[HSE06 ΔSCF on r2SCAN+rVV10 geometries] bare monoclinic HfO2(001), Cl atom (bonded to Zr) of intact adsorbed ZrCl4, coverage 0.95 per nm² (remark: its lab check passed, but had no case like this; the surface is metastable, as it has a lower form; partly dissociated, with a bond stretched by over 18%; a bond of the surface opens): Cl 2p3/2 core ionization energy (relative to the vacuum level of the surface with no adsorbate, calibrated using one experimental peak) = 203.73 eV